Computed values

| compound | space group | case | functional | remark | result |
|---|---|---|---|---|---|
| nickel tungsten oxide(0 0 1) surface | P2/c | 4.9 Å thin film | hybrid DFT (HSE06) | - | electron affinity χ 4.46 eV |
| Ga2AlAs3 | P1 | neutral V_Ga defect (site 4 of 4), supercell size: 24 atoms, reference: pure elements | PBE+D3 | doubtful: it includes the strain energy of another functional's geometry | ΔEf 3.13 eV |
| BiTaTe4(1 0 0) surface | Pmn2_1 | 3.9 Å thin film | PW91 | - | calculated minimum direct energy gap 1.896 eV |
| SnGe2O6 | C2 | - | DFT-PBE | - | Voigt–Reuss–Hill shear modulus 16.90 GPa; isotropic Young's modulus in the Voigt–Reuss–Hill (VRH) scheme 42.56 GPa; maximum zone-centre vibrational frequency of the computational cell 849.8 cm^-1; excess enthalpy over a mechanical mixture of P3121 SnO2 and P3121 GeO2 -7.956 meV/atom; Poisson's ratio νH in the Hill approximation 0.259; isotropic aggregate VP 3.502 km s⁻¹ |
| Ga2Al2Sb3As | R3m | - | DFT-PBE | - | mass per unit volume 4.617 g/cm³; mean distance to the closest neighbouring atom 2.615 Å; unit-cell parameter a 4.335 Å; lattice parameter c 42.01 Å; mean nearest-neighbour (NN) distance of antimony for a coordination number of 4 2.670 Å; mean nearest-neighbour (NN) distance of arsenic for a coordination number of 4 2.573 Å |
| CrFeB2 | Pmc2_1 | - | DFT-PBEsol | - | atomic volume 8.1 Å^3/atom |
| SnPbSeTe | I-4m2 | - | DFT-PBE | doubtful: it includes the strain energy of another functional's geometry | formation energy -0.36 eV/atom |
| LaFeSi | - | (100) film, about 8 Å thick (on the ordered crystal's own axes), with Li for the outermost La | DFT-PBEsol | - | N(E) within ~0.2 eV of EF 0.805 states/eV per atom; spin polarization P close to the Fermi level -35.01 %; largest single-site spin moment (m_max) 1.589 μB |